DFT results

Q: What does PBE+SOC give for cubic perovskite RbCdF<sub>3</sub> (+1.5% [001]/[110] shear strain)?
A: The energy relative to the unstrained structure is 0.269 meV atom⁻¹ and the σ<sub>shear</sub> is 0.294 GPa.

Q: What does r2SCAN meta-GGA give for BaAgAs (P6<sub>3</sub>/mmc) (-1.5% biaxial strain parallel to (10-10))?
A: The energy relative to the unstrained structure is 4.382 meV atom⁻¹ and the average in-plane stress (tensile positive) is -1.622 GPa.

Task: estimate the DFT (PBEsol) result for BaHgPb (C2/m) ((001) biaxial strain, ε<sub>∥</sub> = +4.5%, ε<sub>⊥</sub> = 0).
Answer: energy relative to the unstrained structure 29.72 meV atom⁻¹ and average in-plane stress (tensile positive) 3.050 GPa

Task: estimate the SevenNet-l3i5 (machine-learned potential) result for CrB-type CaSi (uniaxial strain ε = -1% along [010]).
Answer: energy relative to the unstrained structure 0.628 meV atom⁻¹ and uniaxial stress σ (positive in tension) -0.851 GPa

Q: What does DFT (PBEsol) give for ordered Hf<sub>0.25</sub>Zr<sub>0.5</sub>Ti<sub>0.25</sub>O<sub>2</sub> (C222) (+1.2% biaxial strain parallel to (001))?
A: The energy relative to the unstrained structure is 2.012 meV atom⁻¹ and the average in-plane stress (tensile positive) is 2.170 GPa.

Task: estimate the SevenNet-l3i5 (machine-learned potential) result for ordered W<sub>0.5</sub>Mo<sub>0.5</sub>O<sub>3</sub> (Pmm2) ([001] axis strained by +1.5%, remaining dimensions unchanged).
Answer: energy relative to the unstrained structure 1.485 meV atom⁻¹ and uniaxial stress σ (positive in tension) 2.027 GPa

Task: estimate the SevenNet-0 (machine-learned potential) result for 3C-BaRuO<sub>3</sub> (uniaxial strain ε = +1% along [111]).
Answer: energy relative to the unstrained structure 0.749 meV atom⁻¹ and uniaxial stress σ (positive in tension) 1.734 GPa

Task: estimate the SevenNet-0 (machine-learned potential) result for a sheet of TlI (in-plane ε<sub>xx</sub> = ε<sub>yy</sub> = +2%).
Answer: energy relative to the unstrained structure 3.152 meV atom⁻¹ and mean in-plane 2D stress (positive = tensile) 0.383 N/m

Q: What does DFT-LDA give for Te-I ([1-100] axis strained by -4.5%, remaining dimensions unchanged)?
A: The energy relative to the unstrained structure is 14.32 meV atom⁻¹ and the uniaxial stress σ (positive in tension) is -3.443 GPa.

Task: estimate the PET-MAD-S 1.6 (machine-learned potential) result for a sheet of TeI (in-plane ε<sub>xx</sub> = ε<sub>yy</sub> = -0.75%).
Answer: energy relative to the unstrained structure 0.341 meV atom⁻¹ and mean in-plane 2D stress (positive = tensile) -0.142 N/m

Task: estimate the PET-OMat-S+D3(BJ) (machine-learned potential) result for ordered W<sub>0.25</sub>Mo<sub>0.75</sub>S<sub>2</sub> (Imm2) (+3.6% [100]/[001] shear strain).
Answer: energy relative to the unstrained structure 5.752 meV atom⁻¹ and σ<sub>shear</sub> 2.933 GPa

Q: What does r2SCAN meta-GGA give for CsCu2Cl3 (Cmcm) (+1.6% biaxial strain in the (001) plane, other dimensions held)?
A: The energy relative to the unstrained structure is 0.686 meV atom⁻¹ and the average in-plane stress (tensile positive) is 0.413 GPa.